Calculated properties

Formula; Space group; Functional; Volume [Å³ per atom]
Fr2NbSeCl5; I4mm, no. 107; PET-MAD-S 1.6 (machine-learned potential); 31.8
W2TaSi6; Fmmm, no. 69; DFT (r2SCAN); 13.8
CdY2Ag; P4/mmm; DFT (r2SCAN); 25.0
Ta2NbAu; P4/mmm, no. 123; r²SCAN+SOC; 17.7